First-principles data

With DFT (r2SCAN), we obtain for TmRu$_{3}$B$_{2}$ (P6/mmm) a principal EFG component V$_{zz}$ at the Ru site of -6.89 ×10²¹ V/m², a quadrupole asymmetry parameter for ruthenium of 0.74, an absolute value of eQV_zz/h at the ruthenium nucleus of 76.7 MHz, a highest NQR transition frequency for Ru of 21.2 MHz, a principal EFG component V$_{zz}$ at the B site of -0.18 ×10²¹ V/m² and a quadrupole asymmetry parameter for boron of 0.00. With DFT (r2SCAN), we obtain for Na$_{2}$MgB$_{4}$N$_{4}$H$_{20}$ (I4$_{1}$/a) a m$_{e}$* (∥ ab) of 1.6 m_0 and a m$_{e}$* along c of 0.87 m_0. With DFT (r2SCAN), we obtain for VMnPd$_{4}$ (Pmmm) a shortest Pd–Pd distance of 2.68 Å, a NN V–Pd separation of 2.71 Å and a NN Mn–Pd separation of 2.72 Å. Calculations on U(BH$_{4}$)$_{3}$ (Fm-3c) with hybrid DFT (HSE06) yield a calculated direct band gap of 2.40 eV. With DFT (r2SCAN), we obtain for La$_{3}$Rh$_{8}$Pd (R-3m) a D(E$_{F}$) of 0.86 per eV per atom. Calculations on thorium digermanide (Cmmm) with DFT (r2SCAN) yield a perceptual lightness L* of 76, an a* coordinate in CIELAB color space of -2, a b* of 0.00 and a chroma in the CIE L*a*b* colour space of 2. With DFT (r2SCAN), we obtain for CaAu$_{2}$Zn$_{2}$Ga$_{2}$ (R-3m) a C$_{11}$ of 151 GPa, a C$_{12}$ of 77.7 GPa, a C$_{13}$ of 51.7 GPa, a C$_{33}$ of 72.0 GPa, a C$_{44}$ of 8.0 GPa and a C$_{14}$ of -2.9 GPa. With hybrid DFT (HSE06), we obtain for C4H20Cl4CoN2O4 (P-1) a highest Co on-site moment magnitude within atom-centered spheres of 2.63 μ_B.